- β-Si3N4(10-10) surface bearing 4.5 NH2 and 4.5 NH per nm², with 3.0 HF per nm² adsorbed, 1.32 nm² slab cell: r2SCAN+rVV10 (remark: from a provisional projection) avg. ICOHP (Si–N back bonds, intact), before modification, surface Si binding 1 added F -8.15 eV, mean ICOHP per intact Si–N back bond in the modified surface, surface Si carrying 1 added F -8.56 eV